Computed values

Calculations on the (100) surface of VWMoGe6 (Fmm2) (9.3 Å film) with WC yield a DOS near EF (about ±0.2 eV) of 0.758 states/eV per atom, a DOS spin polarization near EF of -4.19 % and a largest atomic spin magnetic moment of 1.538 Bohr magnetons.
With HSE, we obtain for the (101̄0) facet of AuCuPd₆Sn₄ (P3̄m1, No. 164) (7.8 Å thick film) (remark: doubtful) a DOS near EF (about ±0.2 eV) of 0.344 states/eV per atom.
With HSE, we obtain for the (111) facet of BNi₆Sc₂ (Fm3̄m, No. 225) (8.6 Å thick film) a DOS near EF (about ±0.2 eV) of 0.294 states/eV per atom.
With LDA, we obtain for AgO₂Tl (R3̄m, No. 166) a DOS near EF (about ±0.2 eV) of 0.253 states/eV per atom and a ⟨vF⟩ of 2.285 10⁵ m/s.
With HSE, we obtain for Cu₅La₄Y (P4/mmm, No. 123) a DOS near EF (about ±0.2 eV) of 0.648 states/eV per atom.
Calculations on the (100) surface of CaRuP (P4/nmm) (12.1 Å film) with LDA yield a DOS near EF (about ±0.2 eV) of 0.707 states/eV per atom.
Calculations on the (112̄0) facet of CoCuIn₃ (P3m1, No. 156) (8.8 Å thick film) with LDA yield a DOS near EF (about ±0.2 eV) of 0.559 states/eV per atom.
With HISS, we obtain for AlS₂Sn (R3̄m, No. 166) a DOS near EF (about ±0.2 eV) of 0.142 states/eV per atom.